Calculated properties

r2SCAN+rVV10 predicts that a (0 0 1) slab of CdAg<sub>2</sub>SiSe<sub>3</sub>S in Cm, monoclinic has an electron affinity (semilocal DFT) of 4.10 eV and an ionization potential (semilocal DFT) of 5.07 eV.
r2SCAN+rVV10 gives a (0 1 0) slab of ZnBeAsI in Pna2<sub>1</sub>, orthorhombic (remark: about 0.3 eV less on a face of like energy; a learned potential puts a cut that couldn't be used 0.06 J/m² lower) an electron affinity (semilocal DFT) of 3.22 eV and an ionization potential (semilocal DFT) of 5.80 eV.
r2SCAN+rVV10 predicts that a (11-20) slab of MgLi<sub>5</sub>NaTe<sub>4</sub> in R3m, rhombohedral has an electron affinity (semilocal DFT) of 2.75 eV and an ionization potential (semilocal DFT) of 4.51 eV.
r2SCAN+rVV10 gives a (1 0 0) slab of GeSiS<sub>3</sub> in P2<sub>1</sub>/c, monoclinic an electron affinity (semilocal DFT) of 3.76 eV and an ionization potential (semilocal DFT) of 6.08 eV.
r2SCAN+rVV10 predicts that a (1 0 0) slab of IrYO<sub>4</sub> in P2<sub>1</sub>/c, monoclinic has an electron affinity (semilocal DFT) of 4.43 eV and an ionization potential (semilocal DFT) of 4.58 eV.
r2SCAN+U+rVV10 gives the (110) surface of WMo2O6 in P42/mnm (remark: about 0.5 eV less on a face of like energy; the crystal distorts in a learned potential) an electron affinity (semilocal DFT) of 4.77 eV and an ionization potential (semilocal DFT) of 6.25 eV.
r2SCAN predicts that the (001) surface of SrO2 in I4/mmm has an electron affinity (semilocal DFT) of 1.56 eV and an ionization potential (semilocal DFT) of 5.04 eV.
r2SCAN+rVV10 gives a (1 0 0) slab of Ga<sub>11</sub>AgO<sub>12</sub>F<sub>12</sub> in C2, monoclinic an electron affinity (semilocal DFT) of 7.41 eV and an ionization potential (semilocal DFT) of 8.62 eV.
r2SCAN gives a (1 0 0) slab of ordered Sr<sub>0.5</sub>Ca<sub>1.5</sub>NF in P-4m2, tetragonal (remark: from the mean of two faces 0.5 eV apart; about 0.6 eV less on a face of like energy) an electron affinity (semilocal DFT) of 0.79 eV and an ionization potential (semilocal DFT) of 2.24 eV.
r2SCAN+U+rVV10 gives a (0 0 1) slab of Mo<sub>2</sub>Ni<sub>6</sub>Sb<sub>2</sub>O<sub>17</sub> in P-1, triclinic an electron affinity (semilocal DFT) of 6.41 eV and an ionization potential (semilocal DFT) of 8.74 eV.
r2SCAN+rVV10 predicts that a (1 0 0) slab of ordered Ba<sub>0.875</sub>Sr<sub>0.125</sub>TiO<sub>3</sub> in I4mm, tetragonal (remark: about 1.1 eV more on a face of like energy) has an electron affinity (semilocal DFT) of 3.37 eV and an ionization potential (semilocal DFT) of 5.61 eV.
r2SCAN+rVV10 gives a (1 0 1) slab of Be(HCO<sub>3</sub>)<sub>2</sub> in C222<sub>1</sub>, orthorhombic an electron affinity (semilocal DFT) of 1.58 eV and an ionization potential (semilocal DFT) of 8.14 eV.
r2SCAN+rVV10 predicts that the (0001) surface of Mg3Sc2Al8Te8S10 in P-3m1 has an electron affinity (semilocal DFT) of 5.12 eV and an ionization potential (semilocal DFT) of 7.30 eV.
r2SCAN+rVV10 gives a (01-12) slab of Ba<sub>2</sub>KPCl<sub>2</sub> in P-3m1, trigonal an electron affinity (semilocal DFT) of 1.51 eV and an ionization potential (semilocal DFT) of 3.12 eV.
r2SCAN+rVV10 predicts that the (11-1) surface of GeSi2O6 in C2/c has an electron affinity (semilocal DFT) of 3.32 eV and an ionization potential (semilocal DFT) of 8.64 eV.
r2SCAN+rVV10 predicts that a (1 0 0) slab of ordered Cs<sub>2</sub>LiGa<sub>0.75</sub>Al<sub>0.25</sub>As<sub>2</sub> in C2, monoclinic has an electron affinity (semilocal DFT) of 0.22 eV and an ionization potential (semilocal DFT) of 1.29 eV.
r2SCAN gives a (1 1 0) slab of thortveitite (Sc<sub>2</sub>Si<sub>2</sub>O<sub>7</sub>) an electron affinity (semilocal DFT) of 2.96 eV and an ionization potential (semilocal DFT) of 7.91 eV.
r2SCAN+rVV10 predicts that the (001) surface of Ti12GeW2O32 in C2 (remark: about 0.5 eV more on a face of like energy; a learned potential puts a cut that couldn't be used 0.15 J/m² lower) has an electron affinity (semilocal DFT) of 4.66 eV and an ionization potential (semilocal DFT) of 7.43 eV.
r2SCAN+rVV10 gives the (10-10) surface of Hg3(BF4)2F4 in P63 an electron affinity (semilocal DFT) of 6.25 eV and an ionization potential (semilocal DFT) of 8.61 eV.
r2SCAN+rVV10 predicts that the (110) surface of Be2SnSiAs4 in I-4 has an electron affinity (semilocal DFT) of 4.30 eV and an ionization potential (semilocal DFT) of 5.21 eV.
r2SCAN+rVV10 predicts that a (1 1 0) slab of sodalite-type Al<sub>6</sub>Ca<sub>4</sub>O<sub>13</sub> (remark: a learned potential puts a cut that couldn't be used 1.15 J/m² lower) has an electron affinity (semilocal DFT) of 2.47 eV and an ionization potential (semilocal DFT) of 6.90 eV.
r2SCAN+rVV10 gives the (100) surface of Mg3HfBe2B26 in P-1 an electron affinity (semilocal DFT) of 3.86 eV and an ionization potential (semilocal DFT) of 4.53 eV.
r2SCAN+rVV10 gives a (11-20) slab of BiLa<sub>7</sub>O<sub>12</sub> in P3m1, trigonal (remark: a learned potential puts a cut that couldn't be used 0.33 J/m² lower) an electron affinity (semilocal DFT) of 0.51 eV and an ionization potential (semilocal DFT) of 4.04 eV.
r2SCAN+rVV10 predicts that a (10-12) slab of GaZnIO<sub>6</sub> in P321, trigonal (remark: a learned potential puts a cut that couldn't be used 0.22 J/m² lower) has an electron affinity (semilocal DFT) of 5.80 eV and an ionization potential (semilocal DFT) of 8.08 eV.